Ag₂GdIr₂LiO₂₄S₆ [Cc] by DFT (r2SCAN) → density 5.00 g/cm³, energy above competing phases 17 meV/atom, cohesive energy 4.54 eV/atom
AlCo₂La₂ [C2/c] by DFT (r2SCAN) → volume 20.9 Å³/atom